Within RPBE ΔSCF on r2SCAN+rVV10 geometries, a surface Cu atom (bonded to 9 Cu, and to B of the adsorbate; level with the adsorbate-free surface's top heavy atom; one of 2 alike) beside the adsorbed product of the step BCl3 → BCl2* + Cl* on Cu(111) (clean surface) (coverage 1.14 per nm²) (remark: its lab check passed, but had no case like this; the product may have lower forms) is found to have a Cu 2p3/2 core-level binding energy (CLBE, Fermi-level reference, aligned to one measured peak) of 932.95 eV and a Cu 2p3/2 core-level shift with respect to the substrate line of 0.14 eV.